DFT results

According to PBEsol, a substitutional Re impurity ($\mathrm{Re_{Ru}}$) in hcp ruthenium (remark: this method missed its lab check) has a V$_{rel}$ of 1.2 Å^3, a dE_f/dε for biaxial strain in the (001) plane, tension positive of -32 meV/% and a dE_f/dε (uniaxial stress ∥ [100], tensile ε > 0) of -12 meV/%. At the r2SCAN+rVV10 level, the reaction HfCp(NMe2)3 → C11H22HfN3* + H* (by C-H scission; HfCp(NMe2)3 = (cyclopentadienyl)tris(dimethylamido)hafnium) at a full inhibitor layer of isopropanol (bound by iPrOH → C3H7O* + ½ H2; 4.0 per nm²) on clean W(110) (A = 1.48 nm² per cell) shows a q$_{Bader}$ of the reacting W atom at the transition state of 0.34 e, a q$_{Bader}$ of the reacting C atom at the transition state of -0.48 e and a q$_{Bader}$ of the reacting H atom at the transition state of -0.31 e. According to rev-vdW-DF2//r2SCAN+rVV10, the etch step (*O)3SiF + HF(g) + H2O(g) → (*O)2SiF2 + *OH + H2O(g) (HF breaking the Si-O back bond, with H2O as the proton's relay) on α-cristobalite SiO2(101) with 4.9 single silanols per nm² (1.63 nm² cell) (remark: not checked against measurements) has a total binding energy of the two co-adsorbed molecules before reaction (negative if bound) of -1.25 eV, a ΔE$_r$ from isolated reactants to desorbed products of 0.20 eV, a reaction energy from the separated reactants to the separated products, at the best site found of -0.36 eV and an E(adsorbed products) − E(separated reactants) of -0.26 eV. According to RPBE on rescaled r2SCAN geometries, the substitutional-interstitial Ti-F pair (Ti on the Al site) in copper dialuminide (I4/mcm, no. 140) (θ phase structure, 96-site supercell, 3.23 Å apart, sharing no host neighbours, F beside 2 Al) (remark: not checked against measurements; the interaction reaches far, so further shells and periodic images may matter) has a binding energy (positive for attraction) of -0.055 eV. According to r2SCAN+rVV10//rev-vdW-DF2, CHCHCC_ads on molybdenum (321) (remark: the same calculation in rev-vdW-DF2 missed its lab check) has an energy of formation from CH$_4$(g) and H$_2$(g) of 3.30 eV. According to r2SCAN+rVV10, the band of the antisymmetric deformation of GeH3 bonded to Si (one mode per cell) at the reacting site after the step Ge2H6(g) → GeH3* + GeH3* (at neighbouring atoms of two dimers in one row (bare Si and bare Ge)) on Si(001)-(2×1) surface terminated with hydrogen except at the reaction site (in-plane cell area of 2.4 nm²) (remark: the product may have lower forms) has a vibrational frequency in the harmonic approximation of 883 cm^-1 and a harmonic wavenumber after deuteration (H → D) of 628 cm^-1. According to PBEsol + Landauer transport, the asymmetric 27.8° grain boundary (2 -8 7)/(-10 4 1) (Σ13) in CsCl-type NiAl (remark: the same calculation in r2SCAN missed its lab check on pure metals' clean boundaries; a form of nearly equal energy has another resistance) has a specific resistance of 0.647 fΩ m², an average electron reflection coefficient, incident from the (2 $\bar{8}$ 7) grain of 40.8 %, an average electron reflection coefficient, incident from the ($\bar{1}$0 4 1) grain of 39.0 % and an area-normalised Landauer conductance, G/A of 0.6172 ×10¹⁵ S/m². According to r2SCAN-D4//ωB97X-D3(BJ), the gas-phase dissociation InEtCl → InCl + C2H5 (remark: not checked against measurements) has a D_0 of 0.43 eV.